DFT results

Q: What does HSE06-D3(BJ)//r2SCAN+rVV10 give for the reaction O-BEt2* + NH3 → O-BEt(NH2)* + C2H6 (co-reactant's ligand exchange; following O-H* + BEt3 → O-BEt2* + C2H6; the grafted B is bonded to one O of the surface) on α-cristobalite SiO₂(101) slab with 4.9 single Si–OH groups per square nanometer of surface (1.63 nm² cell) (remark: not checked against measurements)?
A: The adsorption energy before reaction (negative if bound) is -0.89 eV, the reaction energy (from the separated reactants to the separated products) is -1.22 eV, the reaction energy (from the separated reactants to the separated products, at the best site found) is -1.30 eV, the reaction energy (from the separated reactants to the adsorbed products, before desorption) is -1.19 eV and the desorption energy of the gaseous product is -0.04 eV.

Task: estimate the rev-vdW-DF2//r2SCAN+rVV10 result for the etch step (*Ge)(*GeF)2GeF + MeOH(g) → (*Ge)(*GeF)2Ge(OCH3) + HF(g) (MeOH replacing F) on Ge(110) covered by 1 ML F (one per top Ge atom) (1.36 nm² cell) (remark: not checked against measurements).
Answer: adsorption energy before reaction (negative if bound) -0.67 eV, reaction energy (from the separated reactants to the separated products) -0.07 eV, reaction energy (from the separated reactants to the adsorbed products, before desorption) -0.40 eV and desorption energy of the gaseous product 0.32 eV

Q: What does r2SCAN+rVV10 give for the etch step CF4(g) → CF3 (on 1 Ru) + F (on 1 Ru), where the CF3 is held only through its F, with no bond from its C to the surface (CF4 breaking its C-F bond) on bare RuO₂(110) surface (1.18 nm² cell) (remark: not checked against measurements; r2SCAN+rVV10's magnetism here may be an artefact)?
A: The adsorption energy before reaction (negative if bound) is -0.52 eV.

Q: What does ωB97M-V//r2SCAN+rVV10 give for the ligand transfer F* + HI → I* + HF, which hands I to a top La atom (originally bonded to 9 F) on LaF₃ (0001) surface (1.33 nm² cell) (remark: not checked against measurements; other bonds change too)?
A: The adsorption energy before reaction (negative if bound) is -0.28 eV, the reaction energy (from the separated reactants to the separated products) is -0.23 eV, the reaction energy (from the separated reactants to the adsorbed products, before desorption) is -0.72 eV and the desorption energy of the gaseous product is 0.49 eV.